First-principles data

Compound & Space group & Case & Theory & Remark & E$_f$ [eV] \\
\hline
triclinic Al$_2$In$_4$As$_3$Sb$_3$ & P1 & neutral missing arsenic atom (site 2 of 3), 24-atom cell, chemical potentials of the pure elements & SevenNet-l3i5 (machine-learned potential) & - & 2.31 \\
hexagonal Ti$_2$P & P-62m & neutral missing titanium atom (11-fold site), P-rich case, periodic cell with 27 atoms & DFT (PBEsol) & doubtful: it includes the strain energy of another functional's geometry & 0.85 \\